Calculated properties

Task: estimate the r²SCAN result for a Ru(La) center in rhombohedral lanthanum aluminum oxide (space group R-3c).
Answer: distance from the Ru atom to its nearest neighbour, O (charge -2) 2.57 Å, displacement of the Ru atom from the lattice site (charge -2) 0.03 Å, distance from the Ru atom to its nearest neighbour, O (charge -3) 2.11 Å and displacement of the Ru atom from the lattice site (charge -3) 1.62 Å